crystal; space group; system; functional; remark; result
LiIrIn2; Fm-3m; monocrystalline with (110) top facet, current flow in the plane of that facet and normal to [1-10], zero surface specularity; r2SCAN + a Boltzmann size-effect model; "not checked against measurements; its bulk resistivity comes from a calculation that missed its lab check"; "resistivity at 295 K for a film thickness of 5 nm 18.2 μΩ·cm; resistivity at 295 K for a film thickness of 10 nm 13.9 μΩ·cm; resistivity at 295 K for a film thickness of 20 nm 11.5 μΩ·cm"
LuCd2; P6/mmm; single-crystalline, (10-11) top surface, I ∥ [-12-10], specularity parameter p = 0 at all surfaces; PBEsol + a Boltzmann size-effect model; "not checked against measurements; its bulk resistivity comes from a calculation that missed its lab check; the phonons aren't converged; the lattice has imaginary phonons at 295 K in one or more functionals"; "resistivity at 295 K for a film thickness of 5 nm 29.3 μΩ·cm; resistivity at 295 K for a film thickness of 10 nm 23.5 μΩ·cm; resistivity at 295 K for a film thickness of 20 nm 20.6 μΩ·cm"
Cu2TiAl; Fm-3m; averaged over orientations, single crystal with fully diffuse surfaces; RPBE + a Boltzmann size-effect model; "not checked against measurements; its bulk resistivity comes from a calculation that missed its lab check"; "resistivity at 295 K for a film thickness of 5 nm 28.5 μΩ·cm; resistivity at 295 K for a film thickness of 10 nm 22.5 μΩ·cm; resistivity at 295 K for a film thickness of 20 nm 19.5 μΩ·cm; resistivity at 295 K for a film thickness of 50 nm 17.9 μΩ·cm"
Li2RhAl; F-43m; (111) top surface, current along [10-1], single crystal with fully diffuse surfaces; r2SCAN + a Boltzmann size-effect model; "not checked against measurements; its bulk resistivity comes from a calculation that missed its lab check"; "resistivity at 295 K for a film thickness of 5 nm 15.6 μΩ·cm; resistivity at 295 K for a film thickness of 10 nm 11.6 μΩ·cm; resistivity at 295 K for a film thickness of 20 nm 9.40 μΩ·cm"
Ru2B3; P6_3/mmc; single-crystalline, (0001) top surface, I ∥ [11-20], specularity parameter p = 0 at all surfaces; r2SCAN + a Boltzmann size-effect model; "not checked against measurements; its bulk resistivity comes from a calculation that missed its lab check"; "resistivity at 295 K for a film thickness of 5 nm 8.07 μΩ·cm; resistivity at 295 K for a film thickness of 10 nm 6.25 μΩ·cm; resistivity at 295 K for a film thickness of 20 nm 5.25 μΩ·cm"
FeSi-type PtAl; -; monocrystalline with (110) top facet, current flow in the plane of that facet and normal to [001], zero surface specularity; r2SCAN + a Boltzmann size-effect model; "not checked against measurements; its bulk resistivity comes from a calculation that missed its lab check; leaves out conduction by topological surface states"; "resistivity at 295 K for a film thickness of 5 nm 49.9 μΩ·cm; resistivity at 295 K for a film thickness of 10 nm 37.0 μΩ·cm; resistivity at 295 K for a film thickness of 20 nm 29.8 μΩ·cm"
Ta2AlC MAX phase; -; monocrystalline with (10-11) top facet, current flow in the plane of that facet and normal to [-12-10], zero surface specularity; r2SCAN + a Boltzmann size-effect model; "not checked against measurements; its bulk resistivity comes from a calculation that missed its lab check"; "resistivity at 295 K for a film thickness of 5 nm 98.6 μΩ·cm; resistivity at 295 K for a film thickness of 10 nm 75.6 μΩ·cm; resistivity at 295 K for a film thickness of 20 nm 62.8 μΩ·cm"
MgPd5P; P4/mmm; single-crystalline, (101) top surface, I ∥ [010], specularity parameter p = 0 at all surfaces; r2SCAN + a Boltzmann size-effect model; "not checked against measurements; its bulk resistivity comes from a calculation that missed its lab check"; "resistivity at 295 K for a film thickness of 5 nm 29.1 μΩ·cm; resistivity at 295 K for a film thickness of 10 nm 21.4 μΩ·cm; resistivity at 295 K for a film thickness of 20 nm 17.0 μΩ·cm"
C15 ZrMo2; -; no grain boundaries, completely diffuse surface scattering, orientation average; r2SCAN with spin–orbit coupling + a Boltzmann size-effect model; "not checked against measurements; its bulk resistivity comes from a calculation that missed its lab check"; "resistivity at 295 K for a film thickness of 5 nm 24.3 μΩ·cm; resistivity at 295 K for a film thickness of 10 nm 18.7 μΩ·cm; resistivity at 295 K for a film thickness of 20 nm 15.7 μΩ·cm; resistivity at 295 K for a film thickness of 50 nm 14.0 μΩ·cm"
NiB; Cmcm; (101) top surface, current along [10-1], single crystal with fully diffuse surfaces; r2SCAN + a Boltzmann size-effect model; "not checked against measurements; its bulk resistivity comes from a calculation that missed its lab check"; "resistivity at 295 K for a film thickness of 5 nm 16.7 μΩ·cm; resistivity at 295 K for a film thickness of 10 nm 13.5 μΩ·cm; resistivity at 295 K for a film thickness of 20 nm 11.7 μΩ·cm"
MgAl2; I4_1/amd; single-crystalline, (100) top surface, I ∥ [010], specularity parameter p = 0 at all surfaces; r2SCAN + a Boltzmann size-effect model; "not checked against measurements; its bulk resistivity comes from a calculation that missed its lab check"; "resistivity at 295 K for a film thickness of 5 nm 11.4 μΩ·cm; resistivity at 295 K for a film thickness of 10 nm 8.49 μΩ·cm; resistivity at 295 K for a film thickness of 20 nm 6.93 μΩ·cm"
Pb; Fm-3m; no grain boundaries, completely diffuse surface scattering, orientation average; RPBE + a Boltzmann size-effect model; the lattice has imaginary phonons at 295 K in one or more functionals; "resistivity at 295 K for a film thickness of 5 nm 24.6 μΩ·cm; resistivity at 295 K for a film thickness of 10 nm 20.1 μΩ·cm; resistivity at 295 K for a film thickness of 20 nm 17.8 μΩ·cm; resistivity at 295 K for a film thickness of 50 nm 16.6 μΩ·cm"
ZrIr; Cmcm; monocrystalline with (110) top facet, current flow in the plane of that facet and normal to [001], zero surface specularity; r2SCAN + a Boltzmann size-effect model; "not checked against measurements; its bulk resistivity comes from a calculation that missed its lab check"; "resistivity at 295 K for a film thickness of 5 nm 94.6 μΩ·cm; resistivity at 295 K for a film thickness of 10 nm 69.1 μΩ·cm; resistivity at 295 K for a film thickness of 20 nm 54.9 μΩ·cm"
PdAl; P213; (001) top surface, current along [100], single crystal with fully diffuse surfaces; r2SCAN + a Boltzmann size-effect model; "not checked against measurements; its bulk resistivity comes from a calculation that missed its lab check; leaves out conduction by topological surface states"; "resistivity at 295 K for a film thickness of 5 nm 32.6 μΩ·cm; resistivity at 295 K for a film thickness of 10 nm 23.8 μΩ·cm; resistivity at 295 K for a film thickness of 20 nm 18.6 μΩ·cm"
MgZn2-type LuOs2; -; no grain boundaries, completely diffuse surface scattering, orientation average; PBEsol + a Boltzmann size-effect model; "not checked against measurements; its bulk resistivity comes from a calculation that missed its lab check; the mean free path is too short for Boltzmann transport to be reliable"; "resistivity at 295 K for a film thickness of 5 nm 86.6 μΩ·cm; resistivity at 295 K for a film thickness of 10 nm 79.9 μΩ·cm; resistivity at 295 K for a film thickness of 20 nm 76.7 μΩ·cm; resistivity at 295 K for a film thickness of 50 nm 75.0 μΩ·cm"
Al5Mo; R-3c; no grain boundaries, completely diffuse surface scattering, orientation average; RPBE + a Boltzmann size-effect model; "not checked against measurements; its bulk resistivity comes from a calculation that missed its lab check"; "resistivity at 295 K for a film thickness of 5 nm 43.8 μΩ·cm; resistivity at 295 K for a film thickness of 10 nm 33.2 μΩ·cm; resistivity at 295 K for a film thickness of 20 nm 27.5 μΩ·cm; resistivity at 295 K for a film thickness of 50 nm 24.1 μΩ·cm"
S-Al2CuMg; -; monocrystalline with (111) top facet, current flow in the plane of that facet and normal to [1-10], zero surface specularity; r2SCAN + a Boltzmann size-effect model; "not checked against measurements; its bulk resistivity comes from a calculation that missed its lab check"; "resistivity at 295 K for a film thickness of 5 nm 18.0 μΩ·cm; resistivity at 295 K for a film thickness of 10 nm 11.9 μΩ·cm; resistivity at 295 K for a film thickness of 20 nm 8.61 μΩ·cm"
Ta; Im-3m; (001) top surface, current along [100], single crystal with fully diffuse surfaces; r2SCAN + a Boltzmann size-effect model; -; "resistivity at 295 K for a film thickness of 5 nm 18.6 μΩ·cm; resistivity at 295 K for a film thickness of 10 nm 16.1 μΩ·cm; resistivity at 295 K for a film thickness of 20 nm 15.0 μΩ·cm"
hexagonal NiSb; -; monocrystalline with (10-10) top facet, current flow in the plane of that facet and normal to [-12-10], zero surface specularity; r2SCAN + a Boltzmann size-effect model; "not checked against measurements; its bulk resistivity comes from a calculation that missed its lab check"; "resistivity at 295 K for a film thickness of 5 nm 20.8 μΩ·cm; resistivity at 295 K for a film thickness of 10 nm 15.4 μΩ·cm; resistivity at 295 K for a film thickness of 20 nm 12.3 μΩ·cm"
LiRhIn2; Fm-3m; no grain boundaries, completely diffuse surface scattering, orientation average; RPBE + a Boltzmann size-effect model; "not checked against measurements; its bulk resistivity comes from a calculation that missed its lab check"; "resistivity at 295 K for a film thickness of 5 nm 19.6 μΩ·cm; resistivity at 295 K for a film thickness of 10 nm 15.1 μΩ·cm; resistivity at 295 K for a film thickness of 20 nm 12.7 μΩ·cm; resistivity at 295 K for a film thickness of 50 nm 11.3 μΩ·cm"
beta1-PdZn; -; single-crystalline, (101) top surface, I ∥ [010], specularity parameter p = 0 at all surfaces; r2SCAN + a Boltzmann size-effect model; "not checked against measurements; its bulk resistivity comes from a calculation that missed its lab check"; "resistivity at 295 K for a film thickness of 5 nm 16.0 μΩ·cm; resistivity at 295 K for a film thickness of 10 nm 11.4 μΩ·cm; resistivity at 295 K for a film thickness of 20 nm 8.58 μΩ·cm"
MnP-type NiSi; Pnma; no grain boundaries, completely diffuse surface scattering, orientation average; r2SCAN + a Boltzmann size-effect model; "not checked against measurements; its bulk resistivity comes from a calculation that missed its lab check"; "resistivity at 295 K for a film thickness of 5 nm 21.1 μΩ·cm; resistivity at 295 K for a film thickness of 10 nm 15.4 μΩ·cm; resistivity at 295 K for a film thickness of 20 nm 12.2 μΩ·cm; resistivity at 295 K for a film thickness of 50 nm 10.3 μΩ·cm"
NbAu2; P6/mmm; no grain boundaries, completely diffuse surface scattering, orientation average; r2SCAN with spin–orbit coupling + a Boltzmann size-effect model; "not checked against measurements; its bulk resistivity comes from a calculation that missed its lab check; the phonons aren't converged; the lattice has imaginary phonons at 295 K in one or more functionals"; "resistivity at 295 K for a film thickness of 5 nm 50.3 μΩ·cm; resistivity at 295 K for a film thickness of 10 nm 38.2 μΩ·cm; resistivity at 295 K for a film thickness of 20 nm 31.7 μΩ·cm; resistivity at 295 K for a film thickness of 50 nm 27.8 μΩ·cm"
LuOs2Si2; I4/mmm; monocrystalline with (100) top facet, current flow in the plane of that facet and normal to [010], zero surface specularity; r2SCAN + a Boltzmann size-effect model; "not checked against measurements; its bulk resistivity comes from a calculation that missed its lab check"; "resistivity at 295 K for a film thickness of 5 nm 24.9 μΩ·cm; resistivity at 295 K for a film thickness of 10 nm 21.1 μΩ·cm; resistivity at 295 K for a film thickness of 20 nm 19.1 μΩ·cm"